1. (2×2)-O/Ru(0001) (0.25 ML, hcp hollow), surface Ru atom (bonded to 9 Ru, and to O of the adsorbate; 1.2 Å below the adsorbate-free surface's top heavy atom) beside reacted N2O (split into N2 (on Ru) and O (on Ru)), adsorbed at an areal density of 0.99/nm²: r2SCAN ΔSCF on r2SCAN+rVV10 geometries (remark: other products may be lower) Ru 3d5/2 core-electron binding energy (CEBE) from EF on a scale anchored to one measured line 279.88 eV, Ru 3d5/2 core-level shift with respect to the substrate line -0.12 eV, Ru 3d5/2 CLS in the initial-state approximation, relative to the substrate peak -0.01 eV, core-hole screening contribution to the Ru 3d5/2 BE shift relative to the substrate signal -0.11 eV